DFT results

crystal  space group  functional  remark  result
monoclinic Ag₃BiCd₂O₆  C2/m  r2SCAN+SOC  The undoped crystal's own electrons and holes change the coefficient by 10 μV/K or more up to 10²¹ per cm³ at 300 K, up to 10²¹ at 600 K and up to 10²¹ at 900 K, and the second set's often at heavier doping and lower temperature too. Those values, of which some even have their sign reversed, hang on the overlap, and on giving electrons and holes the same relaxation time. r2SCAN can close a real gap. HSE06 gives these bands a gap of 0.76 eV  undoped conductivity over relaxation time (best conducting, 300 K) 5.2 ×10¹⁸ per Ω m s; undoped conductivity over relaxation time (best conducting, 600 K) 9.8 ×10¹⁸ per Ω m s; undoped conductivity over relaxation time (best conducting, 900 K) 15 ×10¹⁸ per Ω m s; undoped conductivity over relaxation time (second, 300 K) 4.3 ×10¹⁸ per Ω m s; undoped conductivity over relaxation time (second, 600 K) 8.1 ×10¹⁸ per Ω m s; undoped conductivity over relaxation time (second, 900 K) 12 ×10¹⁸ per Ω m s
tetragonal NiGa₂  I4/mmm  r²SCAN  -  electron phonon coupling lambda 0.39; three lowest branches share of lambda 31 %; superconducting temperature 0.24 K; superconducting temperature anisotropic 0.36 K; superconducting temperature by McMillan's formula 0.27 K; superconducting temperature by Allen and Dynes formula 0.28 K